Calculated properties

r²SCAN gives V4Re3Os (Im-3m) a phonon-limited resistivity at 300 K along the best direction in r2SCAN of 15.75 μΩ cm, a ratio of the highest to the lowest resistivity by direction in r2SCAN of 1.00, a phonon-limited resistivity at 77 K by Ziman's formula in r2SCAN of 1.49 μΩ cm, a rise of the phonon-limited resistivity with temperature at 300 K in r2SCAN of 0.396 % per K, a Drude lifetime of the electrons at 300 K in r2SCAN of 15.3 fs and a plasma energy in r2SCAN of 4.50 eV.
r²SCAN gives Si15C16P (I-43m) a width of the clear window above the lowest plasmon of 1.80 eV, a width of the hyperbolic range of photon energy of 0.00 eV, a chroma C* of 5, a lightness L* of 46, a redness a* of -3 and a yellowness b* of -5.
Boltzmann equation in r2SCAN+rVV10 predicts that Cd2AsP (P212121) (temperature: 300) has a mean lattice thermal conductivity at 300 K by the Boltzmann equation in r2SCAN of 1.64 W/(m K), a lattice thermal conductivity in its worst direction at 300 K by the Boltzmann equation in r2SCAN of 1.47 W/(m K), a ratio of the best direction's lattice thermal conductivity to the worst's at 300 K by the Boltzmann equation in r2SCAN of 1.23, a mean width of the phonons, as a share of their frequency, at 300 K by the Boltzmann equation in r2SCAN of 2.63 % and a share of the lattice thermal conductivity that is tunnelling between modes at 300 K by the Boltzmann equation in r2SCAN of 7.44 %.
HSE06 predicts that LiRuO3 (R3c) has a theoretical least direct gap of 1.81 eV.